rev-vdW-DF2 run on the reaction SiH3Cl* → SiH2Cl* + H* on Si-terminated PtSi(011) (axes b < a < c) precovered with 3.8 CH3 per nm², 1.58 nm² cell (remark: this method missed its lab check on clean surfaces' barriers) finished: activation barrier from the adsorbed reactant = 0.23 eV, reverse activation barrier from the separately adsorbed products = 1.52 eV
rev-vdW-DF2 run on reaction Ru(Me-amd)2(CO)2* → Ru(Me-amd)(CO)2* + Me-amd* on Ru(10-15) precovered with 5.9 CO per nm², 1.69 nm² cell, Me-amd: N,N'-dimethylacetamidinate (remark: this method missed its lab check on clean surfaces' barriers) finished: activation barrier from the adsorbed reactant = 0.26 eV, energy of the transition state less that on the clean surface, both relative to the gas = 0.60 eV
rev-vdW-DF2 run on dissociation of adsorbed Al(CH3)I into adsorbed AlI and CH3 on the (101) surface of θ-CuAl2, Al/Cu-terminated (remark: this method missed its lab check) finished: activation barrier from the adsorbed reactant = 0.72 eV
rev-vdW-DF2 run on the reaction RhCp(CO)2* → Rh(CO)2* + (Cp)* on Rh(211) precovered with 11.2 H per nm², 1.78 nm² cell (remark: this method missed its lab check on clean surfaces' barriers; an adsorbate's ring lies on the surface, and has nearly left its metal; only an estimate, as no saddle converged) finished: activation barrier from the adsorbed reactant = 0.67 eV
optB88-vdW//rev-vdW-DF2 run on the reaction cod* → cyclo[CCH2CH2CHCHCH2CH2CH]* + H* on Ir(100), cod: 1,5-cyclooctadiene (remark: the same calculation in rev-vdW-DF2 missed its lab check) finished: activation barrier from the adsorbed reactant = 0.60 eV, energy of the transition state relative to the gas-phase reactant = -2.12 eV
rev-vdW-DF2 run on reaction Cu(CF2C(O)CHC(CF3)O)(cod)* → Cu(CF2C(O)CHC(CF3)O)* + cod* on Al/Cu-terminated η2-CuAl(001) (axes b < c < a), cod: 1,5-cyclooctadiene (remark: this method missed its lab check; only an estimate, as no saddle converged) finished: activation barrier from the adsorbed reactant = 0.91 eV
RPBE//rev-vdW-DF2 run on reaction Mo(CH2CHCH2)Cp(CO)2* → Mo(cyclo[CCHCHCHCH])(CH2CHCH2)(CO)2* + H* on Mo(111) finished: activation barrier from the adsorbed reactant = 0.70 eV, energy of the transition state relative to the gas-phase reactant = -1.35 eV
r2SCAN+rVV10//rev-vdW-DF2 run on the reaction CH3CH2CCHCCHCH* → CHCHCCHC* + C2H5* on Co/Si-terminated CoSi2(110) (remark: the same calculation in rev-vdW-DF2 missed its lab check) finished: activation barrier from the adsorbed reactant = 1.52 eV
RPBE//rev-vdW-DF2 run on WOF4(a) → WOF3(a) + F(a) on Si-terminated t-WSi2(112) predosed to a coverage of 7.2 H atoms/nm², 1.24 nm² cell (remark: the barrier may be too high, as the path starts above the reactants' lowest state; the layer rearranges into a higher form than its reference, and a lower one may exist) finished: activation barrier from the adsorbed reactant = 0.90 eV
optB88-vdW//rev-vdW-DF2 run on the reaction AlH3(N(CH3)3)* → AlH2(N(CH3)3)* + H* on Al-terminated Al3Ti(110) precovered with 3.6 CH3CH(CH3)O per nm², 1.4 nm² cell (remark: the same calculation in rev-vdW-DF2 missed its lab check on clean surfaces' barriers; the layer rearranges into a higher form than its reference, and a lower one may exist) finished: activation barrier from the adsorbed reactant = 0.04 eV, energy of the transition state relative to the gas-phase reactant = -0.75 eV, energy of the transition state less that on the clean surface, both relative to the gas = 0.52 eV
rev-vdW-DF2 run on SiCl2SiCl3* dissociation to SiCl3* and SiCl2* on the mixed Ni/Si termination of NiSi(010) (b < a < c setting) (remark: this method missed its lab check; the saddle has no imaginary mode on a rigid slab) finished: activation barrier from the adsorbed reactant = 0.31 eV
RPBE//rev-vdW-DF2 run on CH2CH* dissociation to C2H2* and H* on C54-phase TiSi2(131) with mixed Si/Ti termination (indexed with a < b < c) finished: activation barrier from the adsorbed reactant = 0.80 eV
RPBE//rev-vdW-DF2 run on N(CH3)3* → CH3N(CH2)CH3* + H* on Al/Ru-terminated RuAl(110) finished: activation barrier from the adsorbed reactant = 0.77 eV, energy of the transition state relative to the gas-phase reactant = 0.63 eV
rev-vdW-DF2 run on elementary step CH3F* + * → CH3* + F* on Pt(111) (remark: this method missed its lab check) finished: activation barrier from the adsorbed reactant = 1.75 eV, energy of the transition state relative to the gas-phase reactant = 1.53 eV
optB88-vdW//rev-vdW-DF2 run on HCHO* → CH2* + O* on Hf/N-terminated HfN(100) (remark: the same calculation in rev-vdW-DF2 missed its lab check) finished: activation barrier from the adsorbed reactant = 0.90 eV, energy of the transition state relative to the gas-phase reactant = -1.65 eV
optB88-vdW//rev-vdW-DF2 run on CH3Br* → CH3* + Br* step on Al-terminated D0₂₃-ZrAl3(110) (remark: the same calculation in rev-vdW-DF2 missed its lab check) finished: activation barrier from the adsorbed reactant = 0.23 eV, energy of the transition state relative to the gas-phase reactant = -0.23 eV